Simulation summary

Compound	Space group	Theory	D(E) averaged from about 0.4 eV below to about 0.4 eV above E_F [states/eV per atom]
PdAuO2	#194	HISS	0.434